First-principles data

amorphous In-Ga-Zn-O (In:Ga:Zn = 1:4:1), O atom (bonded to 2 In, 1 Ga and 1 Zn; to 2 In and 1 Ga without the defect; 2.66 Å from the defect) at interstitial H (charge -1; as H on metal; nearest metals In at 1.8 Å, In at 3.0 Å, Ga at 3.1 Å, Ga at 3.2 Å and Ga at 3.2 Å) | DFT (r2SCAN) (remark: not checked against measurements; a learned potential made the glass; usually not the lowest form at this charge; includes a lasting rearrangement of the glass; without the cell's charged background, about 0.2 eV higher per unit of positive charge; with the core hole its sign may differ) | O 1s binding energy shift in the initial-state approximation, relative to the O mean in the pristine film -0.01 eV | initial-state chemical shift of the O 1s XPS binding energy from the same atom's defect-free value 0.30 eV
H interstitial near the amorphous La₂O₃/amorphous SiO₂ interface, d = 5.5 Å from interface 1 into a-La₂O₃, first shell: 1 La / 1 O (charge +2), 4 La (charge -1) | DFT (r2SCAN) (remark: one site in one model; a metastable level in HSE06; the H stays a proton, with its electrons on the stack's own atoms; not converged with the cell's size; its depth differs with its charge; the same calculation in HSE06 missed its lab check) | (0/-1) charge transition level above the a-La₂O₃ VBM 1.39 eV
zinc-blende SiGe (space group F4̄3m), Ge-site B paired with Ge-site P, an ordered alloy, charge 0, Cs symmetry, atom: the defect's P, with 4 Si as neighbours | DFT (r2SCAN) | largest principal self-force constant with all other atoms frozen 11.8 eV/Å² | on-site IFC (intermediate axis, other atoms fixed) 11.3 eV/Å² | on-site force constant along the softest direction (all other atoms fixed) 10.1 eV/Å²
Ge–Ge bond scission in Ge(GeH₃)₃-GeH₃ (Ge cluster model) by aqueous OH⁻ in the presence of N(CH₃)₄⁺, 3 additional explicit water molecules, 1 M preassociated etchant, direct pathway without adduct formation | LC-ωPBE-D3(BJ)/SMD//B3LYP-D4 (remark: this method missed its lab check; the change with temperature is unreliable; ωB97M-V's barriers for Ge and SiGe are far above those from measured etch rates) | log10 of the Eyring rate constant per bond (s⁻¹) at 80 °C and 1 M preassociated etchant -6.2
SiO₂/Si(001) stack, interstitial H (charge -1; 8.9 Å into the Si from the interface; nearest its centre are H at 0.0 Å, Si at 1.7 Å and Si at 2.5 Å) in a stack | PBEsol on HSE06 geometries (remark: atoms' shifts narrowly missed their lab check; one small model of the interface) | initial-state shift in the 2p binding energy of one silicon atom caused by the defect centered 1.7 Å away -0.46 eV | mean initial-state Si 2p core-electron binding energy shift (ΔCEBE) induced by the defect on 3 atoms lying 2.5 Å from its centre -0.35 eV | mean initial-state Si 2p core-electron binding energy shift (ΔCEBE) induced by the defect on 3 atoms lying 2.6 Å from its centre -0.46 eV | mean initial-state Si 2p core-electron binding energy shift (ΔCEBE) induced by the defect on 3 atoms lying 2.9 Å from its centre -0.29 eV | initial-state shift in the 2p binding energy of one silicon atom caused by the defect centered 4.2 Å away -0.56 eV | initial-state shift in the 2p binding energy of one silicon atom caused by the defect centered 4.3 Å away -0.28 eV
InAl3P4 (space group P-43m), interstitial B, an ordered alloy | DD-RSH-CAM (remark: a lower state may be missing; this method missed its lab check) | E(3+/1+) - E_VBM 0.55 eV | E_CBM - E(3+/1+) 2.00 eV
a-GaZnO (Ga:Zn = 2:1), O atom (bonded to 2 Ga and 1 Zn; 2.20 Å from the defect) at an O vacancy (charge 0; the missing O was bonded to 2 Ga and 1 Zn; nearest metals Ga at 1.6 Å, Zn at 1.8 Å, Ga at 2.3 Å, Ga at 2.5 Å and Zn at 3.4 Å) | DFT (r2SCAN) (remark: such values missed their lab check; a learned potential made the glass) | NQCC C_Q for ¹⁷O 4.35 MHz | EFG asymmetry parameter η 0.54
1H-WSe₂ monolayer (free-standing) with two nearest-possible Se vacancies on opposite faces, plus one F atom, at the saddle point for passage through the sheet | RPBE-D3(0) on r²SCAN+rVV10 geometries (remark: bonds of the sheet break open) | M_tot (spin) 1 μ_B
bulk solid phase of Cu₂O (space group Pn-3m), etch reaction 1/2 Cu2O(s) + HCl(g) + pyridine(g) → CuCl(py)(g) + 0.5 H2O(g) (py = pyridine) | RPBE//r²SCAN+rVV10 (remark: only r2SCAN+rVV10 has a lab check's verdict) | energy of the overall reaction per atom removed -0.87 eV
an extra Co atom in amorphous Hf2Si2O5N2, charge 0, mean over cells | DFT (r2SCAN) (remark: not checked against measurements; a learned potential made the glass) | energy barrier to migrate 10 Å from the most stable site 1.83 eV
ZrO₂(1̄11) (monoclinic, clean surface), C atom (in C12H29N3Ta; bonded to 3 H and C; C-C 1.53 Å) of reacted Ta(NtBu)(NEt2)3 (split into C12H29N3Ta (on O and Zr) and C4H10N (on Zr)), surface coverage 0.56 nm⁻² | PBEsol ΔSCF on r²SCAN+rVV10 geometries (remark: not checked against measurements; other products may be lower) | core-level C 1s binding-energy shift (relative to C bonded to 3 H and C in gaseous Ta(NtBu)(NEt2)3, C-C 1.53 Å) -0.14 eV
a-GaZnO (Ga:Zn = 1:5), O atom (bonded to 4 Zn; 3.57 Å from the defect) at interstitial H (charge +1; as a hydroxyl; nearest metals Zn at 2.4 Å, Zn at 2.5 Å, Zn at 2.6 Å, Zn at 2.6 Å and Ga at 2.8 Å) | DFT (r2SCAN) (remark: such values missed their lab check; a learned potential made the glass) | NQCC C_Q for ¹⁷O -2.36 MHz | EFG asymmetry parameter η 0.27
V_Ga near the Al₂SiO₅/(0001)-oriented GaN interface, 4.1 Å into the GaN from interface 2, the N face, (000-1), of GaN against Al2SiO5, at a site bonded to 4 N, Fermi level at the VBM of GaN, against α-Ga | HISS (remark: one site in one model; includes a wider rearrangement of the stack; an unsure charge correction; a hybrid's energy for a metal is a doubtful reference; not checked against measurements) | ΔHf (q = +4) 2.94 eV
gaseous SeOF, name: fluorooxoselenium | binary-encounter-Bethe (BEB) theory on G0W0 levels//ωB97X-D3(BJ) (remark: this method missed its lab check) | σ_max (total electron-impact ionization) 6.14 Å²
clean Ge(001)-2×1, reaction H2O(g) → OH* + H* (dissociative adsorption; OH goes to the Ge atom and H to the Sn atom) at the two atoms of one dimer (bare Ge and bare Sn), 2.56 nm² cell | RPBE//r²SCAN+rVV10 (remark: r2SCAN+rVV10 missed its lab check on barriers) | Ea from the adsorbed state 1.29 eV | saddle-point energy relative to the separated reactants 1.08 eV | Ea,rev 1.32 eV
amorphous Ga2O3, Ga atom (bonded to 5 O at 1.83 to 2.03 Å), defect-free, quenched sample 5 | r²SCAN with semicore states (remark: such values missed their lab check; a learned potential made the glass) | ⁷¹Ga QCC (C_Q) 15.3 MHz